Calculated properties

Pd3Sb4Y4 (P-43m); GGA-PBE; magnetic moment: 0.00 μB/atom
α-SnSe (Pnma); r2SCAN+rVV10; magnetic moment: 0.00 μB/atom
AsKMn2Te (I4mm); r2SCAN+rVV10; magnetic moment: 0.00 μB/atom
B4NpTc (Cmmm); r2SCAN meta-GGA (remark: the magnetic order is undecided); magnetic moment: 0.00 μB/atom
OsPt3Sc2Zn2 (R3m); r2SCAN meta-GGA; magnetic moment: 0.00 μB/atom
Al3Co2 (P-3m1); r2SCAN meta-GGA; magnetic moment: 0.20 μB/atom
Br4Cs2Zn (Pnma); r2SCAN+rVV10; magnetic moment: 0.00 μB/atom
BaCd2Sb2 (P-3m1); r2SCAN meta-GGA; magnetic moment: 0.00 μB/atom
Cs6AuSbTe (Imm2); r2SCAN+rVV10; magnetic moment: 0.00 μB/atom
KCuSc2S4 (Cmcm); r2SCAN+rVV10; magnetic moment: 0.00 μB/atom
B4BeN2O4 (C222); r2SCAN meta-GGA; magnetic moment: 0.00 μB/atom
Au3LaSb2 (P4/nmm); r2SCAN meta-GGA; magnetic moment: 0.00 μB/atom
BiSbTe4Tl2 (R-3m); rev-vdW-DF2; magnetic moment: 0.00 μB/atom
Pd2Si4Y3Zn2 (C2/m); r2SCAN meta-GGA; magnetic moment: 0.00 μB/atom
Ra2BaI6 (I4/mmm); r2SCAN+rVV10; magnetic moment: 0.00 μB/atom
Os5SiV3 (P3m1); r2SCAN meta-GGA; magnetic moment: 0.00 μB/atom
FeOsSiTi (F-43m); r2SCAN meta-GGA; magnetic moment: 0.00 μB/atom
ReSTe (F-43m); r2SCAN meta-GGA; magnetic moment: 0.00 μB/atom
As2Be2O7 (Cm); r2SCAN+rVV10; magnetic moment: 0.00 μB/atom
BaS2 (P63/mmc); HSE06+D3; magnetic moment: 0.00 μB/atom
rorisite (CaClF) (P4/nmm); r2SCAN0; magnetic moment: 0.00 μB/atom
h-RuScSi; GGA-PBEsol; magnetic moment: 0.00 μB/atom
Ca2GeRh4Sb (Pmn2_1); r2SCAN meta-GGA; magnetic moment: 0.00 μB/atom
Pb3Sr (Pm-3m); r2SCAN+rVV10; magnetic moment: 0.00 μB/atom